DFT results

crystal; space group; case; experimental value; functional; remark; result
Ga5P2As2Sb; Imm2; -; -; PBEsol; -; "ρ 4.997 g cm⁻³; mean nearest-neighbour (NN) spacing 2.434 Å; cell parameter a 4.004 Å; b lattice parameter 4.004 Å; lattice constant c 28.28 Å; Ga-site bond length averaged over the 4 nearest neighbours 2.453 Å"
YMn2GeC; Cmcm; spins alternating (100) planes; -; PBEsol; -; "ρ 6.848 g cm⁻³; mean nearest-neighbour (NN) spacing 2.083 Å"
cubic double perovskite WMgSr2O6; -; (001) in-plane biaxial strain of +1.2%; -; r2SCAN; -; "ρ 6.302 g cm⁻³; mean nearest-neighbour (NN) spacing 2.110 Å; minimum distance from O to its nearest neighbors 1.914 Å; maximum distance from O to its first-shell neighbors 2.077 Å; relative change in the (001) interplanar spacing -0.753 %"
TiSnSr2O6; I4/m; -; -; r2SCAN; -; "ρ 5.750 g cm⁻³; mean nearest-neighbour (NN) spacing 2.103 Å; cell parameter a 5.608 Å; lattice constant c 8.040 Å; shortest interatomic distance involving Sn 2.051 Å"
TaGe; P6_3/mmc; -; -; PBE; -; "ρ 9.474 g cm⁻³; mean nearest-neighbour (NN) spacing 2.556 Å; cell parameter a 4.480 Å; lattice constant c 5.113 Å; Ta-site bond length averaged over the 4 nearest neighbours 2.572 Å"
Ta2N2PBr; Pc; -; -; PBE; -; "ρ 6.815 g cm⁻³; mean nearest-neighbour (NN) spacing 2.225 Å; cell parameter a 9.172 Å; b lattice parameter 5.187 Å; lattice constant c 5.251 Å; lattice angle β of the conventional cell 102.4 °"
MgTe; P6_422; -; MgTe (wurtzite, P63mc): density 3.85 g/cm³; PBE; -; "ρ 4.144 g cm⁻³; mean nearest-neighbour (NN) spacing 2.844 Å; cell parameter a 4.473 Å; lattice constant c 10.54 Å; Mg-site bond length averaged over the 4 nearest neighbours 2.844 Å"
CdTe; P63/mmc; -; CdTe (cubic, F-43m): density 5.85 g/cm³; PBE; -; "ρ 6.902 g cm⁻³; mean nearest-neighbour (NN) spacing 3.068 Å; cell parameter a 4.326 Å; lattice constant c 7.127 Å; Cd-site bond length averaged over the 8 nearest neighbours 3.192 Å"
Pb3LiCs2I9; P-3m1; -; -; PBE; -; "ρ 4.348 g cm⁻³; mean nearest-neighbour (NN) spacing 3.395 Å; cell parameter a 9.020 Å; lattice constant c 11.04 Å; Li-site bond length averaged over the 12 nearest neighbours 4.429 Å"
Cu2Al2SSe3; C2; -; -; PBE; -; "ρ 4.361 g cm⁻³; mean nearest-neighbour (NN) spacing 2.350 Å; cell parameter a 12.31 Å; b lattice parameter 5.580 Å; lattice constant c 5.577 Å; lattice angle β of the conventional cell 116.5 °"
AuSi2Sb2; C2/c; -; -; PBEsol; -; "ρ 7.361 g cm⁻³; mean nearest-neighbour (NN) spacing 2.543 Å; cell parameter a 11.21 Å; b lattice parameter 5.883 Å; lattice constant c 7.445 Å; lattice angle β of the conventional cell 114.1 °"
WZr2HfBr12; R-3m; -; -; LDA; -; "ρ 4.626 g cm⁻³; mean nearest-neighbour (NN) spacing 2.531 Å; cell parameter a 7.261 Å; lattice constant c 35.47 Å; Br-site bond length averaged over the 2 nearest neighbours 2.567 Å"
Cr3Ge; Pm-3n; under uniaxial strain of -1% in the [110] direction; unstrained Cr3Ge (cubic, Pm-3n): density 7.68 g/cm³ (theoretical); PBEsol; -; "ρ 8.214 g cm⁻³; mean nearest-neighbour (NN) spacing 2.323 Å; minimum distance from Ge to its nearest neighbors 2.513 Å; maximum distance from Ge to its first-shell neighbors 2.534 Å; mean transverse normal strain 0.273 %"
Nb2BiKO6; Fm-3m; -; -; r2SCAN; -; "ρ 6.731 g cm⁻³; mean nearest-neighbour (NN) spacing 2.181 Å; cell parameter a 8.057 Å; Nb-site bond length averaged over the 6 nearest neighbours 2.014 Å"
AuO2; Cmcm; -; -; PBE+D3(BJ); -; "ρ 8.971 g cm⁻³; mean nearest-neighbour (NN) spacing 1.980 Å; cell parameter a 3.035 Å; b lattice parameter 10.81 Å; lattice constant c 5.167 Å; Au-site bond length averaged over the 4 nearest neighbours 1.981 Å"
SbB5P6; Amm2; -; -; PBE+D3(BJ); -; "ρ 3.086 g cm⁻³; mean nearest-neighbour (NN) spacing 1.905 Å; cell parameter a 6.510 Å; b lattice parameter 3.294 Å; lattice constant c 18.15 Å; Sb-site bond length averaged over the 3 nearest neighbours 2.348 Å"
Hg3CdSTe3; Pmm2; -; -; PBE; -; "ρ 6.877 g cm⁻³; mean nearest-neighbour (NN) spacing 2.741 Å; cell parameter a 4.591 Å; b lattice parameter 9.202 Å; lattice constant c 6.454 Å; Hg-site bond length averaged over the 4 nearest neighbours 2.800 Å"
TiWGe2Si2; P4mm; -; -; r2SCAN; -; "ρ 8.236 g cm⁻³; mean nearest-neighbour (NN) spacing 2.667 Å; cell parameter a 3.259 Å; lattice constant c 8.222 Å; Ti-site bond length averaged over the 10 nearest neighbours 2.709 Å"
Nb2TiN3; C2/c; -; -; PBE; -; "ρ 7.328 g cm⁻³; mean nearest-neighbour (NN) spacing 2.149 Å; cell parameter a 5.389 Å; b lattice parameter 9.208 Å; lattice constant c 5.323 Å; lattice angle β of the conventional cell 108.9 °"
Cr2SrBaO6; Fm-3m; -; -; PBEsol; not the ground state; "ρ 6.178 g cm⁻³; mean nearest-neighbour (NN) spacing 2.085 Å; cell parameter a 7.702 Å; Cr-site bond length averaged over the 6 nearest neighbours 1.925 Å"
S; P3_121; -; S (rhombic α, Fddd): density 2.07 g/cm³ (293 K); PBE+D3(BJ); -; "ρ 2.268 g cm⁻³; mean nearest-neighbour (NN) spacing 2.087 Å; lattice constant c 4.431 Å; S-site bond length averaged over the 2 nearest neighbours 2.087 Å"
ordered Hf0.25Zr0.75S2; R-3m; -; -; PBE; -; "ρ 4.816 g cm⁻³; mean nearest-neighbour (NN) spacing 2.699 Å; cell parameter a 4.422 Å; lattice constant c 43.28 Å; S-site bond length averaged over the 4 nearest neighbours 2.707 Å"
Al2GaYN4; P2/m; -; -; PBEsol; -; "ρ 5.497 g cm⁻³; mean nearest-neighbour (NN) spacing 2.089 Å; cell parameter a 5.227 Å; b lattice parameter 3.086 Å; lattice constant c 5.307 Å; lattice angle β of the conventional cell 108.6 °"
hexagonal BaCl2; -; -; "a = 8.113, c = 4.675 Å (hexagonal); BaCl2 (α, Pnma): density 3.86 g/cm³"; PBE+D3(BJ); -; "ρ 4.003 g cm⁻³; mean nearest-neighbour (NN) spacing 3.135 Å; cell parameter a 8.048 Å; lattice constant c 4.620 Å; shortest interatomic distance involving Ba 3.039 Å"
TaSbS8; P422; -; -; PBE; -; "ρ 4.186 g cm⁻³; mean nearest-neighbour (NN) spacing 2.245 Å; cell parameter a 5.609 Å; lattice constant c 7.052 Å; Sb-site bond length averaged over the 8 nearest neighbours 2.857 Å"
PtInSn; F-43m; +3.6% uniaxial strain along [001]; -; PBEsol; -; "ρ 10.73 g cm⁻³; mean nearest-neighbour (NN) spacing 2.784 Å; minimum distance from In to its nearest neighbors 2.784 Å; maximum distance from In to its first-shell neighbors 2.784 Å; mean transverse normal strain -1.247 %"
TaNb2MoCo8; P-4m2; -; -; PBE; -; "ρ 10.31 g cm⁻³; mean nearest-neighbour (NN) spacing 2.487 Å; cell parameter a 4.740 Å; lattice constant c 6.693 Å; Ta-site bond length averaged over the 16 nearest neighbours 2.820 Å"
MgSn2O3; Cmc21; -; -; PBEsol; -; "ρ 5.067 g cm⁻³; mean nearest-neighbour (NN) spacing 2.002 Å; cell parameter a 14.40 Å; b lattice parameter 5.512 Å; lattice constant c 5.115 Å; Sn-site bond length averaged over the 4 nearest neighbours 2.412 Å"
K3Cl2Br; P-6m2; P-6m2 order with 25% unlike pairs; -; PBE; -; "ρ 2.192 g cm⁻³; mean nearest-neighbour (NN) spacing 3.221 Å; cell parameter a 4.442 Å; lattice constant c 23.77 Å"
VW3S2Se6; Pm; -; -; PBE+D3(BJ); -; "ρ 8.277 g cm⁻³; mean nearest-neighbour (NN) spacing 2.448 Å; cell parameter a 5.632 Å; b lattice parameter 3.251 Å; lattice constant c 12.50 Å; lattice angle β of the conventional cell 90.02 °"
spinel ZnCr2S4; Fd-3m; -; density 4.045 g/cm³ (kalininite, spinel, natural mineral with minor Cu, V and Sb, calculated from X-ray cell), a = 9.983 Å (spinel); PBEsol; -; "ρ 4.100 g cm⁻³; mean nearest-neighbour (NN) spacing 2.332 Å; cell parameter a 9.879 Å; Cr-site bond length averaged over the 6 nearest neighbours 2.372 Å"
AlRh; P3m1; -; AlRh (Pm-3m): density 8.1 g/cm³ (X-ray); PBEsol; -; "ρ 7.574 g cm⁻³; mean nearest-neighbour (NN) spacing 2.483 Å; cell parameter a 2.806 Å; lattice constant c 8.355 Å; Rh-site bond length averaged over the 12 nearest neighbours 2.719 Å"